Computed values

Formula & System & Theory & Remark & Result \\
\hline
bare Ir(111) surface & ordered monolayer of the phosphonic acid C6H7O3P (R-PO(OH)2 → RPO3* + H2, R = phenyl), 4.49 molecules per nm², 2 per cell & r2SCAN+rVV10 on rev-vdW-DF2 geometries & this kind of calculation missed its lab check; such changes were mostly too negative & change in work function on coating -1.92 eV \\
bare (110) surface of RuAl & ordered monolayer of the thiol C18H38S (R-SH → RS* + ½ H2, R = octadecyl), 3.19 molecules per nm², 2 per cell & rev-vdW-DF2 & this kind of calculation missed its lab check; r2SCAN+rVV10's magnetism here may be an artefact; such changes were mostly too negative & change in work function on coating -1.04 eV \\
bare AlN(10-10) & ordered monolayer of the carboxylic acid C12H22O2 (R-COOH → RCOO* + H*, R = undec-10-enyl, H* on a surface anion), 2.59 molecules per nm², 2 per cell & BEEF-vdW on rev-vdW-DF2 geometries & this kind of calculation missed its lab check; such changes were mostly too negative & change in work function on coating (the step in the vacuum level, with no band bending) -1.11 eV \\
bare Rh(111) surface & ordered monolayer of the phosphonic acid C11H25O4P (R-PO(OH)2 → RPO3H* + ½ H2, R = 11-hydroxyundecyl), 3.22 molecules per nm², 1 per cell & optB88-vdW on rev-vdW-DF2 geometries & this kind of calculation missed its lab check; such changes were mostly too negative; noisy by about 0.05 eV & change in work function on coating -0.94 eV \\
bare Pd(111) surface & ordered monolayer of the carboxylic acid C5H10O2 (R-COOH → RCOO* + ½ H2, R = butyl), 5.09 molecules per nm², 1 per cell & BEEF-vdW on rev-vdW-DF2 geometries & this kind of calculation missed its lab check; r2SCAN+rVV10's magnetism here may be an artefact; such changes were mostly too negative & change in work function on coating -1.19 eV \\
bare Ag(111) surface & ordered monolayer of the phosphonic acid C6H7O3P (R-PO(OH)2 → RPO3H* + ½ H2, R = phenyl), 3.97 molecules per nm², 2 per cell & BEEF-vdW on rev-vdW-DF2 geometries & this kind of calculation missed its lab check; such changes were mostly too negative & change in work function on coating -0.46 eV \\
adsorbate-free rutile-type TiO₂(110) & ordered monolayer of the carboxylic acid C7HF5O2 (R-COOH → RCOO* + H*, R = pentafluorophenyl, H* on a surface anion), 2.61 molecules per nm², 1 per cell & BEEF-vdW on rev-vdW-DF2 geometries & this kind of calculation missed its lab check; sensitive to the slab's thickness; such changes were mostly too negative & change in work function on coating (the step in the vacuum level, with no band bending) -0.52 eV \\
(0001) face of 4H-SiC fully covered with OH, one on each surface Si atom & ordered monolayer of the aminosilane C15H36N2Si (O-H* + R-SiMe2(NMe2) → O-SiMe2R* + HNMe2, R = 11-aminoundecyl), 2.44 molecules per nm², 1 per cell & BEEF-vdW on rev-vdW-DF2 geometries & this kind of calculation missed its lab check; on the hexagonally stacked one of this polytype's two terraces; such changes were mostly too negative; the uncoated slab has two close forms, which differ in work function & change in work function on coating (the step in the vacuum level, with no band bending) 0.60 eV \\